Calculated properties

1. tetragonal BiOBr: r²SCAN+rVV10 average QTAIM atomic volume of Bi 18.7 Å3, average QTAIM atomic volume of O 12.1 Å3, average QTAIM atomic volume of Br 31.9 Å3
2. AlGa4Zn7 (P-3m1, trigonal): r2SCAN average QTAIM atomic volume of Zn 15.2 Å3, average QTAIM atomic volume of Ga 16.6 Å3, average QTAIM atomic volume of Al 13.6 Å3
3. Fe4ThP2 (Pnnm, orthorhombic): r2SCAN average QTAIM atomic volume of Th 20.1 Å3, average QTAIM atomic volume of Fe 11.7 Å3, average QTAIM atomic volume of P 17.3 Å3
4. GaAg15Mg4 (P4/mmm, tetragonal): r2SCAN average QTAIM atomic volume of Mg 6.2 Å3, average QTAIM atomic volume of Ag 20.4 Å3, average QTAIM atomic volume of Ga 15.8 Å3
5. Bi3Zr12Hf (Pmmm, orthorhombic): r2SCAN average QTAIM atomic volume of Hf 25.3 Å3, average QTAIM atomic volume of Zr 20.7 Å3, average QTAIM atomic volume of Bi 31.9 Å3
6. Ga2Au8Mg (P-1, triclinic): r2SCAN average QTAIM atomic volume of Mg 5.8 Å3, average QTAIM atomic volume of Au 20.6 Å3, average QTAIM atomic volume of Ga 11.9 Å3
7. Ga8In3Ca3 (Immm, orthorhombic): r2SCAN average QTAIM atomic volume of Ca 14.9 Å3, average QTAIM atomic volume of In 26.3 Å3, average QTAIM atomic volume of Ga 22.4 Å3
8. PaYRb2Se4 (P2/m, monoclinic): r²SCAN+rVV10 average QTAIM atomic volume of Rb 28.0 Å3, average QTAIM atomic volume of Y 15.7 Å3, average QTAIM atomic volume of Pa 23.2 Å3, average QTAIM atomic volume of Se 37.5 Å3
9. NbTiSi (Pnma, orthorhombic): r2SCAN average QTAIM atomic volume of Ti 11.4 Å3, average QTAIM atomic volume of Nb 16.9 Å3, average QTAIM atomic volume of Si 20.6 Å3
10. Mo2Sc4Ge3C3 (C2/c, monoclinic): r2SCAN average QTAIM atomic volume of Sc 10.2 Å3, average QTAIM atomic volume of Mo 14.4 Å3, average QTAIM atomic volume of Ge 23.1 Å3, average QTAIM atomic volume of C 13.5 Å3
11. scotlandite (PbSO3): r2SCAN average QTAIM atomic volume of Pb 20.8 Å3, average QTAIM atomic volume of S 10.2 Å3, average QTAIM atomic volume of O 14.2 Å3
12. CuAu3Al2 (Imma): r2SCAN average QTAIM atomic volume of Cu 11.5 Å3, average QTAIM atomic volume of Au 22.7 Å3, average QTAIM atomic volume of Al 6.5 Å3
13. ZnNi9La2 (Cmmm, orthorhombic): r2SCAN average QTAIM atomic volume of La 19.4 Å3, average QTAIM atomic volume of Ni 13.2 Å3, average QTAIM atomic volume of Zn 13.4 Å3
14. Al2GaPtSr (I4mm, tetragonal): r2SCAN average QTAIM atomic volume of Sr 18.2 Å3, average QTAIM atomic volume of Pt 35.4 Å3, average QTAIM atomic volume of Ga 26.7 Å3, average QTAIM atomic volume of Al 10.6 Å3
15. Al2Mg (Fd-3m, cubic): r2SCAN average QTAIM atomic volume of Mg 7.1 Å3, average QTAIM atomic volume of Al 24.0 Å3
16. Ca2GeSe4 (Pnma, orthorhombic): r²SCAN+rVV10 average QTAIM atomic volume of Ca 14.2 Å3, average QTAIM atomic volume of Ge 15.8 Å3, average QTAIM atomic volume of Se 38.8 Å3